model SiOCH: methylated a-SiO₂, 2.8 Si-CH₃ nm⁻², 1.4 OH nm⁻², reaction O-H* + Ru(EtCp)(dmpd) → O-Ru(EtCp)* + Hdmpd (Ru(EtCp)(dmpd) = (2,4-dimethylpentadienyl)(ethylcyclopentadienyl)ruthenium) at a full inhibitor layer of butylphosphonic acid (bound by BuPO3H2 + OH* → PC4H10O3* + H2O; 0.7 per nm²), 10 Pa gas pressure, 1.45 nm² cell | transition-state theory on optB88-vdW//r2SCAN+rVV10 (remark: not checked against measurements; from a constrained structure, not a true saddle; one patch of a glass that a learned potential made; the slab may have a lower form; the top may be a constrained point on the way into the layer; with estimated vibrations) | log10 of the net rate per site in s⁻¹, ignoring competing reactions (150 °C): -14.0 | log10 of the net rate per site in s⁻¹, ignoring competing reactions (250 °C): -11.6 | log10 of the net rate per site in s⁻¹, ignoring competing reactions (350 °C): -9.9